DFT results

DFT (PBEsol) gives Zr4N (Pm-3m) an energy of formation of -0.82 eV/atom.